compound; space group; case; functional; remark; result
MgHg₂S₃; Imm2; -; PBE0; -; formation energy -0.69 eV per atom
CaV₄O₆; P2₁/m; (051) face; r2SCAN+U; with the H2O split; adsorption energy of H2O on a metal or metalloid ion -2.88 eV
Nd₂NiRuO₆; P2₁/c; (010) face, slab: large; DFT-r2SCAN; -; "adsorption energy of H by r2SCAN -1.28 eV; adsorption energy of OOH by r2SCAN 2.138 eV; adsorption energy of H less that of OOH by r2SCAN -3.42 eV"
NaLaP₂S₆; P-31c; -; PBEsol, at the ground state's structure; -; estimated depth of Ce³⁺'s 5d level below the conduction band 0.37 eV
Li₂NiSn₃O₈; R-3m; -; r2SCAN+U; -; bulk modulus 114 GPa
IrZn₁₆Sn₁₅As₂₄N₈; P1; (010) face; DFT-r2SCAN; -; surface energy 0.71 J/m²
Sn₁₆O₃₁S; Fmm2; -; r2SCANh; -; "computed band gap with spin-orbit coupling 1.96 eV; density 6.86 g/cm³; energy above competing phases 47 meV/atom"
AgZn₂InTe₄; I-42m; -; the study of doping limits (r2SCAN+rVV10, against HSE06's band edges); -; "n-type doping limit below the conduction-band bottom 0.56 eV; p-type doping limit above the valence-band top 0.25 eV; higher doping limit 0.56 eV"